Calculated properties

At the RPBE level, the hcp Os(0001) / fcc Rh(111) junction (listed from the bottom up, strained by up to 0.9%, close-packed rows parallel) (remark: the same calculation in r2SCAN missed its lab check; an idealized interface) shows a work of adhesion (between the lower Os and the upper Rh) of 4.63 J/m².
At the CCSD(T)//PBE0-D3(BJ) level, the gas-phase reaction ZnMe2(NCMe) → ZnMe2 + MeCN (NCMe: acetonitrile) (remark: not checked against measurements; a ligand is only loosely held) shows a bond dissociation enthalpy at 298 K of 15.0 kJ/mol.
At the r2SCAN-D4/SMD//B3LYP-D4 level, V-O bond breaking by OH⁻(aq) in V2O5 modeled as a VO(OH)2-OVO(OH)2 cluster (with 3 extra water molecules treated explicitly, 1 mol L⁻¹ etchant, via hydrolysis) (remark: this method missed its lab check; includes the metal's uptake of water; the metal may hold too few waters; forms with a further bridge, which can be much lower, were left out) shows a Gibbs energy of the reactant complex relative to the separated reactants (25 °C) of -72.9 kJ/mol, a Gibbs energy of the transition state relative to the separated reactants (V-O breaks, 25 °C) of -27.7 kJ/mol and a Gibbs energy of the product complex relative to the separated reactants (25 °C) of -49.6 kJ/mol.
At the HISS level, Cl interstitial in an amorphous In-Zn mixed oxide (In:Zn = 1:2 by moles of metal) (at a site where it rests at charge -1 as a chloride ion, with Cl bonded to Zn at 2.26 Å, Zn at 2.63 Å, Zn at 2.83 Å, In at 2.87 Å, Fermi level at the conduction band minimum, against ½Cl2) (remark: a learned potential made the glass; not checked against measurements; one site in one model) shows a formation energy (charge -1) of -1.04 eV.
At the hybrid DFT (HSE06) level, O on C's site in 3C-SiC [F-43m] (charge +1, 1 unpaired electron) shows an on-site force constant of O (in any direction) of 7.0 eV/Å².
According to r2SCAN+rVV10, the enol form of acetylacetone adsorbed on the clean TiN(100) surface (non-dissociative adsorption, θ = 0.86 nm⁻²) has a deformation energy of the surface of 1.04 eV, a deformation energy of the adsorbate of 2.58 eV, an interaction energy of the deformed adsorbate and surface of -5.80 eV and a nonlocal dispersion term of the adsorption energy of -0.60 eV.
At the DFT (r2SCAN) level, a Zn atom (bonded to 4 O; 3.40 Å from the defect) at an O vacancy holding two H (charge +2; as one H on metal and a hydroxyl; the missing O was bonded to 4 In; nearest metals In at 1.9 Å, In at 2.2 Å, In at 2.3 Å, In at 2.3 Å and Zn at 3.5 Å) in amorphous In-Zn oxide (In:Zn = 1:1) (remark: not checked against measurements; a learned potential made the glass; without the cell's charged background, about 0.2 eV higher per unit of positive charge; with the core hole its sign may differ) shows an initial-state Zn 1s binding-energy shift (relative to its element's mean in the defect-free film) of 0.18 eV and an initial-state Zn 1s binding-energy shift (relative to the same atom without the defect) of 0.13 eV.
At the r2SCAN+rVV10 level, a PbTiO3(001) thin-film capacitor (polar tetragonal P4mm phase) with Ni-terminated NiAl(001) electrodes at zero bias (short circuit) (monodomain ferroelectric of 17 cation planes with PbO terminations, CsCl-type NiAl epitaxially strained to it, atomically sharp interfaces, planes counted from the interface with negative bound polarization charge) (remark: not checked against measurements) shows a mean cation Bader charge in cation plane 1 of 1.36 e, a mean cation Bader charge in cation plane 2 of 2.30 e, a mean cation Bader charge in cation plane 3 of 1.43 e, a mean cation Bader charge in cation plane 4 of 2.29 e, a mean cation Bader charge in cation plane 5 of 1.43 e and a mean cation Bader charge in cation plane 6 of 2.29 e.
According to scalar-relativistic r2SCAN, a neutral Be atom interacting with a neutral Nb atom in vacuum (lowest-energy electronic solution found, head-on encounter, energy as ECM) (remark: not checked against measurements) has a distance of closest approach (at 1000 eV) of 0.3512 Å and a distance of closest approach (at 3000 eV) of 0.2084 Å.
At the HSE06-D3(BJ)//r2SCAN+rVV10 level, the etch step (*O)3Si(SH) + HCl(g) → (*O)3SiCl + H2S(g) (HCl replacing SH) on α-cristobalite SiO2(101) with 4.9 single silanols per nm² (1.63 nm² cell) (remark: r2SCAN+rVV10 missed its lab check on barriers; a higher saddle may lie on the way; a lower path may exist; the saddle covers only a later part of the step) shows an activation barrier (from the adsorbed state) of 1.27 eV, a transition-state energy (relative to the separated reactants) of 0.90 eV and an overall barrier (largest rise from any state to a later one, desorption included) of 1.27 eV.
At the DFT (r2SCAN) level, Al [Fm-3m] (in compression along [111], other stresses relaxed) shows a lowest phonon frequency (over a small supercell's wavevectors without the translations, negative if imaginary, at 8% compressive strain) of 3.33 THz and a lowest phonon frequency (over a small supercell's wavevectors without the translations, negative if imaginary, at 12% compressive strain) of 1.75 THz.
According to transition-state theory on HSE06-D3(BJ)//r2SCAN+rVV10, the reaction O-H* + Ru(EtCp)2 → O-Ru(EtCp)* + EtCpH (Ru(EtCp)2 = bis(ethylcyclopentadienyl)ruthenium) at a full inhibitor layer of butanethiol (bound by BuSH + OH* → C4H9S* + H2O; 3.1 per nm²), less one molecule per cell, on non-crystalline Ta2O5 with 4.7 surface OH groups per square nanometer (surface cell area 1.27 nm², p = 10 Pa) (remark: not checked against measurements; no saddle was found; one patch of a glass that a learned potential made; the products lie above the transition state; the slab has a lower form; with estimated vibrations) has a log10 of the reaction probability per collision (250 °C) of -8.8.
According to r2SCAN + Boltzmann transport with a constant mean free path, cubic Al2PtLi [Fm-3m] (r2SCAN-relaxed structure) (remark: this method missed its lab check) has an apparent carrier density from the size of the mean Hall coefficient at 295 K of 2.66 ×10²² cm⁻³ and a Hall mobility at 295 K per nm of mean free path of 2.18 cm²/(V s).
According to PBEsol on r2SCAN+rVV10 geometries, anatase TiO2 with 2 Al for Ti and 1 O vacancy in 16 formula units (lowest arrangement found, stress-free, space group P2/m, the ideal anatase cell's axes a ≤ b) (remark: not checked against measurements; its symmetry isn't settled) has a mean Born effective charge of Ti along a of 6.23 e, a mean Born effective charge of Ti along b of 6.01 e, a mean Born effective charge of Ti along c of 5.50 e, a mean Born effective charge of Al along a of 3.85 e, a mean Born effective charge of Al along b of 2.81 e and a mean Born effective charge of Al along c of 3.55 e.
According to rev-vdW-DF2//r2SCAN+rVV10, Ge2H6 adsorbed on Cl-passivated Si(100)-2×1 with each dimer atom bonded to one Cl (1.18 nm² supercell) (remark: not checked against measurements) has a molecular adsorption energy (negative if bound) of -0.23 eV.
According to r2SCAN+rVV10, t-phase (P42/nmc) ZrO2 with Al and Ge dopants on 6.25% and 3.12% of the cation sites and compensating vacancies on 1.56% of the O sublattice (0 GPa, Zr29Al2GeO63 quasirandom supercell, single configuration) (remark: this method missed its lab check; the polar phase is strongly distorted) has an energy relative to the polar Pca21 phase of -23.7 meV per formula unit.